Cl_C at the C core of the basal-plane 90° Shockley partial dislocation in hexagonal silicon carbide (SiC) [P63mc] (4H polytype, Burgers vector 1/3⟨1-100⟩, line along ⟨11-20⟩, glide plane (0001), core structure: glide set, with the double-period reconstruction, one defect per 12.3 Å of line) was studied in HSE06 on r2SCAN geometries (remark: the same calculation in r2SCAN missed its lab check in Si), where its defect–dislocation interaction energy, attraction counted as positive, Fermi energy 0.49 eV above the valence band edge equals 1.37 eV and its defect–dislocation interaction energy, attraction counted as positive, Fermi energy 2.91 eV above the valence band edge equals 4.12 eV.